Computed values

| formula | symmetry | case | functional | remark | result | measured |
|---|---|---|---|---|---|---|
| orthorhombic Zr2N2Te | Immm | - | SOGGA11 | - | volume 19.4 Å³ per atom | - |
| rhombohedral Ga4Al3P6As | R3m | - | GFN1-xTB (tight binding) | - | volume 22.1 Å³ per atom | - |
| Li2PbGeSe4 | I-42m | - | DFT (PBEsol) | - | volume 23.2 Å³ per atom | - |
| thortveitite-type Sc2Ge2O7 | C2/m | under 12 GPa pressure | hybrid DFT (HSE06) | doubtful: two programs disagree under PBEsol | refractive index at 193 nm 2.098 | Sc2Ge2O7 (C2/m) at ambient pressure: refractive index = 1.847 |
| trigonal PdRbCsC2 | P3m1 | - | DFT (PBEsol) | - | lowest optical phonon at the zone centre (negative if imaginary) 31.44 cm⁻¹ | - |
| In4Al3As4Bi3 | R3m | - | DFT (PBEsol) | - | density of states within about 0.4 eV of the Fermi level 0.134 states/eV per atom | - |
| tetragonal Ga2TlAg3Se6 | I-4 | - | DFT (r2SCAN) | - | calculated band gap 0.30 eV | - |
| Rh6CoNiAl8 | I4/mmm | +3% biaxial strain in the (001) plane, other dimensions held | PET-MAD-S 1.6 (machine-learned potential) | - | energy relative to the unstrained cell 27.70 meV/atom; mean in-plane stress, positive in tension 10.86 GPa | - |